Calculated properties

low-density a-InGaZnO4 (ρ = 5.53 g/cm³), Ga atom (bonded to 4 O; 3.14 Å from the defect) at interstitial H (charge -1; as H on metal; nearest metals Ga at 1.6 Å, Zn at 1.7 Å, Ga at 3.1 Å, Ga at 3.1 Å and Ga at 3.1 Å); HSE06 on r2SCAN geometries (remark: such values missed their lab check; a learned potential made the glass; usually not the lowest form at this charge; the sign means little, as η is near 1); quadrupole interaction constant C_Q of the ⁷¹Ga nucleus -16.4 MHz